Crystal, Case, Functional, Remark, Result
amorphous 2:3:1 indium-gallium-zinc oxide, "O atom (bonded to 1 In and 2 Ga; 3.58 Å from the defect) at interstitial H (charge -1; as H on metal; nearest metals Ga at 1.6 Å, Ga at 2.3 Å, Ga at 2.5 Å, Ga at 2.7 Å and Ga at 3.0 Å)", HSE06 on r²SCAN geometries, such values missed their lab check; a learned potential made the glass; usually not the lowest form at this charge, NQCC C_Q for ¹⁷O 5.43 MHz
cubic SrTiO₃, Au replacing Sr, r²SCAN, -, gold Bader net charge at a total defect charge of +3 1.22 e; gold Bader net charge at a total defect charge of +2 1.32 e; gold Bader net charge at a total defect charge of +1 1.10 e; gold Bader net charge at a total defect charge of -1 0.54 e
H_i near the SiO₂/Si(001) interface in model 2, "interface 2, 7.0 Å deep in Si, 2 bonded Si neighbours when charged +1, 1 when charged -1", r²SCAN, one site in one model; a metastable level in HSE06; the same calculation in HSE06 missed its lab check, Fermi energy relative to the Si VBM at which charge states +1 and 0 are equally stable 0.55 eV
the reaction HfBr4(g) + 8 SiH2I2(g) → HfSi2(s) + 4 SiI4(g) + 2 SiBr2(g) + 8 H2(g), -, RPBE//rev-vdW-DF2, "this method missed its lab check, putting depositions too far uphill", "ΔE_rxn (electronic) 4.18 eV; ΔG_rxn (200 °C, each gas at 1 bar) 1.78 eV; ΔG_rxn (300 °C, each gas at 1 bar) 1.35 eV; ΔG_rxn (400 °C, each gas at 1 bar) 0.91 eV"